Q: What does r²SCAN give for CaCo2Ge2 (space group P4/nmm)?
A: The states at the Fermi level is 0.62 per eV per atom.

Q: What does r²SCAN give for monoclinic Mg$_{8}$La$_{5}$Ge$_{8}$ (space group C2/m)?
A: The states at the Fermi level is 0.26 per eV per atom.

Q: What does r²SCAN give for CaScTaIr2 (space group I-4m2)?
A: The states at the Fermi level is 0.69 per eV per atom.

Task: estimate the r²SCAN result for Gd5Ga3 (space group P4/ncc).
Answer: states at the Fermi level 0.71 per eV per atom

Q: What does r²SCAN give for HoIrGe (space group Pnma)?
A: The states at the Fermi level is 0.31 per eV per atom.

Task: estimate the r²SCAN result for tetragonal Ni$_{9}$WSb$_{2}$ (space group P4/mmm).
Answer: states at the Fermi level 0.84 per eV per atom

Q: What does r2SCAN+U give for triclinic Mn$_{12}$O$_{5}$F$_{19}$ (space group P1)?
A: The states at the Fermi level is 0.13 per eV per atom.

Task: estimate the r²SCAN result for Sc8CoAl3 (space group P63mc).
Answer: states at the Fermi level 0.21 per eV per atom

Task: estimate the r²SCAN result for tetragonal Ir$_{2}$LaGe (space group I4$_{1}$/amd).
Answer: states at the Fermi level 0.30 per eV per atom

Q: What does r²SCAN give for tetragonal Mg$_{4}$Sr (space group I4/m)?
A: The states at the Fermi level is 0.42 per eV per atom.

Task: estimate the r²SCAN result for Zr4AuC2As (space group P-6m2).
Answer: states at the Fermi level 0.46 per eV per atom

Q: What does r²SCAN give for BaIr2GeAs (space group I4mm)?
A: The states at the Fermi level is 0.40 per eV per atom.

Q: What does r²SCAN give for tetragonal Bi$_{2}$NbTi$_{5}$ (space group P$\bar{4}$m2)?
A: The states at the Fermi level is 0.55 per eV per atom.

Task: estimate the r²SCAN result for cubic Co$_{7}$Hf$_{4}$Si$_{6}$ (space group Im$\bar{3}$m).
Answer: states at the Fermi level 0.35 per eV per atom

Q: What does r²SCAN give for CaRuRhGe2 (space group I-4m2)?
A: The states at the Fermi level is 0.46 per eV per atom.

Task: estimate the r²SCAN result for orthorhombic In$_{6}$Pd$_{6}$Ca (space group Immm).
Answer: states at the Fermi level 0.59 per eV per atom

Task: estimate the r²SCAN result for tetragonal RhRuY$_{2}$ (space group P4/mmm).
Answer: states at the Fermi level 0.44 per eV per atom

Task: estimate the r²SCAN result for tetragonal Sn$_{3}$Pd$_{4}$Ca$_{2}$Sb (space group P$\bar{4}$m2).
Answer: states at the Fermi level 0.42 per eV per atom

Q: What does r²SCAN give for cubic WTi$_{7}$N$_{8}$ (space group Fm$\bar{3}$m)?
A: The states at the Fermi level is 0.41 per eV per atom.

Q: What does r²SCAN give for cubic Ga$_{4}$Ir$_{4}$Sr$_{3}$ (space group I$\bar{4}$3m)?
A: The states at the Fermi level is 0.50 per eV per atom.

Q: What does r2SCAN+rVV10 give for K8PuO6 (space group R-3)?
A: The states at the Fermi level is 0.097 per eV per atom.

Task: estimate the r²SCAN result for orthorhombic In$_{5}$Ir$_{2}$Ca (space group Immm).
Answer: states at the Fermi level 0.41 per eV per atom

Task: estimate the r2SCAN+rVV10 result for InTi5Te8 (space group C2/m).
Answer: states at the Fermi level 0.37 per eV per atom

Q: What does r²SCAN give for cubic AlRuMnW (space group F$\bar{4}$3m)?
A: The states at the Fermi level is 0.14 per eV per atom.